LiYAlSi2 (space group Imm2), neutral missing Al atom (VAl), 35-atom cell, from the pure elements | DFT-PBE | formation energy 1.13 eV
WSiC2 (space group P3m1) | rev-vdW-DF2 | density of states within about 0.4 eV of the Fermi level 0.327 states/eV per atom